Calculated properties

At the PBEsol level, rhombohedral RbBiIn2Cl6 [R3] shows a C13 of 11.94 GPa, a C33 of 12.35 GPa, a C44 of 4.67 GPa, a Poisson's ratio (Hill) of 0.424, a polycrystalline longitudinal elastic wave velocity v_l of 2.195 km/s and a S-wave velocity of the polycrystalline material of 0.798 km/s.

According to HISS, rhombohedral Zr2VMo2 [R-3m] (on the lattice of Ti2VMo2) (remark: without LO-TO splitting) has a highest phonon wavenumber at q = 0 (without LO–TO splitting) of 304 cm⁻¹.

At the HSE06 level, trigonal MnSe2 [P-3m1] (on the lattice of MnS2) shows a density of states N(E) averaged over approximately E_F ± 0.2 eV of 0.253 states/eV per atom, a spin polarization near E_F of 82.55 % and a max. atomic spin moment m_s of 3.582 Bohr magnetons. In experiments on unstrained MnSe2 (cubic, Pa-3), the ordered moment is 5 μB (for Mn, 4.2 K).

At the HSE06 level, cubic YAuZnIn [F-43m] (on the lattice of ScAuZnIn) shows a density of states N(E) averaged over approximately E_F ± 0.2 eV of 0.257 states/eV per atom and a mean Fermi velocity ⟨v_F⟩ of 10.30 10⁵ m/s.

At the PBEsol level, tetragonal B3N2P [I-4m2] (+3% uniaxial strain along [100]) (remark: doubtful) shows a c-axis lattice thermal conductivity at room temperature of 102.5 W m⁻¹ K⁻¹.

According to r2SCAN+D3(BJ), orthorhombic Nb8Sn [Fmmm] has a volume per atom of 18.1 Å³/atom.

At the PBEsol level, tetragonal TiRh4Zn2Ga [P4/mmm] shows a bulk modulus of 214 GPa.

According to r2SCAN+D3(BJ), orthorhombic Cs3Au2I [Immm] (remark: doubtful: it includes the strain energy of another functional's geometry) has a heat of formation of -0.81 eV atom⁻¹.

According to r2SCAN+rVV10, rhombohedral ordered SnPbSe0.5Te1.5 [R3m] has a calculated E_g (direct) of 0.406 eV.

According to PET-OMAD-S (machine-learned potential), SrCa2Zn3 [P4/mmm] has a heat of formation of -0.21 eV atom⁻¹.

According to N12, monoclinic ordered BePbP0.5As1.5 [C2] has a calculated energy gap of 0.00 eV.

At the BLYP level, rhombohedral Ca2TlIO6 [R3] (remark: doubtful: it includes the strain energy of another functional's geometry) shows a heat of formation of -1.51 eV atom⁻¹.